Simulation summary

Q: What does r²SCAN+rVV10 give for an In$_2$SrP$_2$(20-21) slab [#194] (remark: may be polar)?
A: The γ$_{surf}$ is 0.94 J/m².

Q: What does HSE06 + SOC give for the interface of In$_{0.3125}$Al$_{0.6875}$As$_{0.1875}$P$_{0.8125}$ with GaAs$_{0.625}$P$_{0.375}$ (substrate: GaAs(001))?
A: The electron barrier from the first layer into the second layer is 0.126 eV, the hole barrier from the first layer into the second layer is -0.585 eV, the theoretical energy gap of the first layer is 2.06 eV and the theoretical energy gap of the second layer is 1.61 eV.

Task: estimate the r²SCAN+rVV10 result for a fcc Al(111)/cubic LaRu$_2$(111) stack.
Answer: interface separation energy 3.49 J/m², shortest nearest-neighbor distance across the interface 2.46 angstrom and contact potential difference Φ(film) − Φ(substrate) 1.29 eV

Task: estimate the r²SCAN+rVV10 result for an orthorhombic BaAg$_2$(011)/cubic Pd$_3$Sn(111) stack.
Answer: interface separation energy 1.76 J/m², shortest nearest-neighbor distance across the interface 2.72 angstrom and contact potential difference Φ(film) − Φ(substrate) -2.43 eV

Q: What does r²SCAN+rVV10 with HSE06 band edges give for the hexagonal GaN(10-10)/tetragonal CaMoO$_4$(101) heterointerface?
A: The hole barrier from the film into the substrate is 2.02 eV and the electron barrier from the substrate into the film is 0.405 eV.

Task: estimate the r²SCAN+rVV10 result for a tetragonal Cu$_2$CdSiTe$_4$(110)/orthorhombic Al$_4$CO$_4$(010) stack.
Answer: interface separation energy 0.978 J/m², shortest nearest-neighbor distance across the interface 1.70 angstrom and dipole-induced potential shift at the interface -0.0478 eV

Task: estimate the r²SCAN+rVV10 result for a C15 YNi$_2$(111)/hexagonal Tc(0001) stack.
Answer: interface separation energy 3.42 J/m², shortest nearest-neighbor distance across the interface 2.43 angstrom and contact potential difference Φ(film) − Φ(substrate) -1.01 eV

Task: estimate the r²SCAN+rVV10 result for a tetragonal Sn(110)/tetragonal Si$_3$Ge(210) [diamond structure (310)] stack.
Answer: shortest nearest-neighbor distance across the interface 2.58 angstrom and dipole-induced potential shift at the interface -0.517 eV

Q: What does r²SCAN+rVV10 give for a fcc Co(110)/cubic PbSe(110) stack (remark: this method failed a lab check: work of separation)?
A: The interface separation energy is 1.81 J/m².

Task: estimate the a dielectric-dependent hybrid + SOC result for the interface of LaScO$_3$ with La$_{0.5}$Y$_{0.5}$ScO$_3$ (substrate: LaScO$_3$(001)) (remark: this method failed a lab check: barrier for electrons).
Answer: electron barrier from the first layer into the second layer 0.0460 eV

Q: What does r²SCAN+rVV10 give for a rhombohedral PdCoO$_2$(01-15)/hexagonal Re(0001) stack?
A: The interface separation energy is 3.45 J/m², the shortest nearest-neighbor distance across the interface is 2.04 angstrom and the contact potential difference Φ(film) − Φ(substrate) is -0.835 eV.

Q: What does r²SCAN+rVV10 give for a monoclinic LaTaO$_4$(100)/cubic GaP(110) stack?
A: The interface separation energy is 1.06 J/m², the shortest nearest-neighbor distance across the interface is 1.98 angstrom and the dipole-induced potential shift at the interface is -2.40 eV.

Task: estimate the r²SCAN+rVV10 with HSE06 band edges result for the orthorhombic AlInN$_2$(100) [wurtzite (11-20)]/cubic BaO(100) heterointerface.
Answer: hole barrier from the film into the substrate 1.57 eV and electron barrier from the substrate into the film 0.861 eV

Q: What does r²SCAN+rVV10 give for a fcc Al(110)/tetragonal CdSiAs$_2$(110) stack, lattice match 2?
A: The shortest nearest-neighbor distance across the interface is 2.51 angstrom and the dipole-induced potential shift at the interface is -0.358 eV.

Q: What does r²SCAN+rVV10 give for Fm-3m RbCl(100) on P63/mmc MoSe2(0001)?
A: The interface separation energy is 0.218 J/m², the shortest nearest-neighbor distance across the interface is 3.52 angstrom and the dipole-induced potential shift at the interface is -0.309 eV.

Q: What does r²SCAN+rVV10 with HSE06 band edges give for the 2D heterostructure MoSe$_2$/GeSe?
A: The electron barrier from the bottom layer into the top layer is -0.602 eV.

Task: estimate the r²SCAN+rVV10 with HSE06 band edges result for the Ir(001)/Zr-terminated orthorhombic perovskite-type SrZrO$_3$(101) interface.
Answer: barrier height Φ$_{Bn}$ 2.57 eV

Task: estimate the r²SCAN+rVV10 result for a rhombohedral LiPb(11-20)/cubic KZnF$_3$(110) stack, lattice match 2.
Answer: shortest nearest-neighbor distance across the interface 1.73 angstrom and dipole-induced potential shift at the interface 0.198 eV

Q: What does r²SCAN+rVV10 give for a cubic Sr$_3$SnO(110)/L12 Ni$_3$Si(110) stack?
A: The shortest nearest-neighbor distance across the interface is 2.69 angstrom.

Q: What does r²SCAN+rVV10 with HSE06 band edges give for the rhombohedral Al$_2$O$_3$(01-12)/HfO$_2$(001) (Pbca) heterointerface?
A: The hole barrier from the film into the substrate is -0.282 eV and the electron barrier from the substrate into the film is 1.90 eV.

Q: What does HSE06 with r²SCAN's spin-orbit shift give for CdI2 on PbI2?
A: The theoretical energy gap of the bottom layer is 2.54 eV and the theoretical energy gap of the top layer is 3.12 eV.

Task: estimate the r²SCAN+rVV10 result for a fcc Au(110)/orthorhombic Ba$_2$ZnAs$_2$(010) stack (remark: this method failed a lab check: work of separation).
Answer: interface separation energy 1.55 J/m²

Q: What does r²SCAN+rVV10 give for a tetragonal Cu$_2$ZnSiTe$_4$(001)/cubic InP(100) stack?
A: The interface separation energy is 1.40 J/m², the shortest nearest-neighbor distance across the interface is 2.24 angstrom and the dipole-induced potential shift at the interface is -0.599 eV.

Q: What does r²SCAN+rVV10 give for a cubic ZnS(100)/cubic Cu$_3$TaS$_4$(100) stack, lattice match 2?
A: The shortest nearest-neighbor distance across the interface is 2.26 angstrom.